| formula | system | theory | Bader charge q of the lanthanum atom [e] | Q_Bader(ligands, total) [e] | displacement of the La atom away from the surface [Å] | shortest bond length between the La atom and the surface [Å] | CN of La to the surface (remaining bonds, excluding ligands) |
|---|---|---|---|---|---|---|---|
| LaF3 (0001) surface | top La atom (originally bonded to 9 F) carrying 1 SCH3 (the surface has 1 F fewer), surface area of 1.33 nm² per cell | r²SCAN+rVV10 | 2.34 | -0.64 | -0.01 | 2.43 | 8 |